Simulation summary

HSE run on Ba2SrNiO4 (C2/c) finished: average distance from Ba to its 7 nearest neighbors = 2.775 angstrom, average distance from Sr to its 7 nearest neighbors = 2.699 angstrom